Calculated properties

PBE0-D3(BJ)/SMD//B3LYP-D4 gives the aqueous oxidation of the Si-H bond of SiF3-H by H2O2 with HF (3 further explicit waters, etchant at 1 mol/L, its parts already together, multistep oxidation) (remark: this method missed its lab check) a ΔG‡ at 25 °C (maximum rise in G from the reactants or any prior minimum) of 62.8 kJ/mol and a log10 of the per-bond transition state theory rate in s⁻¹ at 25 °C with 1 M preformed etchant complex of 1.8. PBE0-D3(BJ)/SMD//B3LYP-D4 gives the aqueous oxidation of the Si-Si bond of SiH-Si at a corner of a ten-atom cage cut from silicon and capped with H, as on a (111) face (a cluster model of silicon) by peracetic acid with HF (extra explicit H2O: 3, etchant: 1 M and preassociated, oxidation: multistep) (remark: this method missed its lab check) a ΔG‡ at 25 °C (maximum rise in G from the reactants or any prior minimum) of 106.2 kJ/mol and a log10 of the per-bond transition state theory rate in s⁻¹ at 25 °C with 1 M preformed etchant complex of -5.8. ωB97M-V/C-PCM//B3LYP-D4 gives aqueous-phase scission of the indium–nitrogen bond in InCl2(H2O)-NHIn(OH)2(H2O) (a molecular model for InN) by HCl (3 extra explicit H2O, [preassociated etchant] = 1 M, via initial coordination of the entering group to the metal) (remark: this method missed its lab check; the metal has fewer neighbors than in many solids, so may react far more easily than its film; the metal may hold too few waters; ωB97M-V's barriers on metals are below measured ones; forms with a further bridge, which can be much lower, were left out) a ΔG‡ at 25 °C (maximum rise in G from the reactants or any prior minimum) of 70.1 kJ/mol and a log10 of the per-bond transition state theory rate in s⁻¹ at 25 °C with 1 M preformed etchant complex of 0.5. ωB97M-V/SMD//B3LYP-D4 gives neutral aqueous hydrolysis of SiF3–Ge(GeH3)3 (a cluster mimicking SiGe) at the Si–Ge bond (in neat water with 3 additional explicit waters, associative route) (remark: this method missed its lab check; ωB97M-V's barriers for Ge and SiGe are far above those from measured etch rates) a ΔG‡ at 25 °C (maximum rise in G from the reactants or any prior minimum) of 75.2 kJ/mol and a decadic logarithm of the Eyring–Polanyi rate per bond in s⁻¹ at 25 °C in neat water of -0.4.